First-principles data

- trigonal AlBa3O9Sb2 (space group P-3m1, #164): r²SCAN density of states within about 0.4 eV of the Fermi energy 0.063 states/eV per atom